DFT results

Formula  Case  Functional  Ground-state Bader charge of C [e]  net Bader charge of the core-ionized carbon atom, core-hole charge included [e]  Adsorbate's uptake of Bader electrons in response to core ionisation (overstates the charge transfer)  max–min spread in initial-state C 1s chemical shifts among like atoms [eV]
low-cristobalite SiO2 (101) facet terminated by single silanols at 4.9/nm²  C atom (bonded to H, 2 C and Y; one of 12 alike) of intact adsorbed Y(MeCp)3, surface concentration Γ = 0.61 nm⁻²  r2SCAN on r2SCAN+rVV10 geometries  -0.16  -1.26  0.06  0.22